Simulation summary

Ca3Zr2O7 (space group #63) by r2SCAN+rVV10 => net magnetization 0.0 Bohr magnetons per atom
Th3NbC4 (space group #221) by r2SCAN+rVV10 => net magnetization 0.0 Bohr magnetons per atom
AuZnAl (space group Fddd) by r2SCAN meta-GGA => net magnetization 0.0 Bohr magnetons per atom
Hg15Cd16RuO16Se16 (space group #1) by r2SCAN meta-GGA (remark: the magnetic order is undecided) => net magnetization 0.0 Bohr magnetons per atom
Pr2IrSi2 (space group #12) by r2SCAN meta-GGA (remark: 4f moments left out) => net magnetization 0.0 Bohr magnetons per atom
MoNi15Si24 (space group #156) by r2SCAN meta-GGA => net magnetization 0.0 Bohr magnetons per atom
CaY15Pt16P16 (space group #42) by r2SCAN meta-GGA => net magnetization 0.0 Bohr magnetons per atom
U3Pt3Sb4 (space group #220) by r2SCAN meta-GGA => net magnetization 0.0 Bohr magnetons per atom
Zn3TeS2 (space group #44) by HSE06 hybrid DFT => net magnetization 0.0 Bohr magnetons per atom
Ba7Mn6O19 (space group #12) by r2SCAN meta-GGA => net magnetization 0.0 Bohr magnetons per atom
TiGa2 (space group I41/amd) by r2SCAN meta-GGA => net magnetization 0.0 Bohr magnetons per atom
BaTm2Te4 (space group #62) by r2SCAN+rVV10 (remark: 4f moments left out) => net magnetization 0.0 Bohr magnetons per atom
Sc5Si4 (space group Pnma) by r2SCAN meta-GGA (remark: the magnetic order is undecided) => net magnetization 0.1 Bohr magnetons per atom
Y4Ga2O (space group #139) by r2SCAN meta-GGA => net magnetization 0.0 Bohr magnetons per atom
CoNiSi4 (space group #227) by r2SCAN meta-GGA => net magnetization 0.0 Bohr magnetons per atom
α-cristobalite silica (space group #92) by r2SCAN+rVV10 => net magnetization 0.0 Bohr magnetons per atom
ScTi2Al5 (space group #139) by r2SCAN meta-GGA => net magnetization 0.0 Bohr magnetons per atom
NiVO4 (space group C2/m) by r2SCAN meta-GGA (remark: the magnetic order is undecided) => net magnetization 0.2 Bohr magnetons per atom
Cu17Ag23 (space group #1) by r2SCAN meta-GGA => net magnetization 0.0 Bohr magnetons per atom
ScSnO2 (space group #166) by r2SCAN meta-GGA => net magnetization 0.0 Bohr magnetons per atom
SrMg3In2 (space group #191) by r2SCAN+rVV10 => net magnetization 0.0 Bohr magnetons per atom
Mg4PdIn8Sn3As16 (space group #119) by r2SCAN meta-GGA => net magnetization 0.0 Bohr magnetons per atom
Mg7CdZn8Si16As32 (space group #82) by r2SCANh => net magnetization 0.0 Bohr magnetons per atom
InGe6Te8 (space group R-3) by optB88-vdW => net magnetization 0.0 Bohr magnetons per atom
Sr20Au7AlO32 (space group #121) by r2SCANh => net magnetization 0.0 Bohr magnetons per atom
WBe3 (space group #166) by r2SCAN meta-GGA => net magnetization 0.0 Bohr magnetons per atom
BaGd2Si3O10 (space group #11) by r2SCAN meta-GGA => net magnetization 0.0 Bohr magnetons per atom
Cu24P8OSe16S15 (space group #1) by r2SCANh => net magnetization 0.0 Bohr magnetons per atom
Os2Ge3 (space group #116) by r2SCAN meta-GGA => net magnetization 0.0 Bohr magnetons per atom
Y2MgGe2 (space group #127) by DFT (PBEsol) => net magnetization 0.0 Bohr magnetons per atom
Hg3Cd8HfSe12 (space group #1) by r2SCAN+rVV10 => net magnetization 0.0 Bohr magnetons per atom
ScPt12B6 (space group #36) by r2SCAN meta-GGA => net magnetization 0.0 Bohr magnetons per atom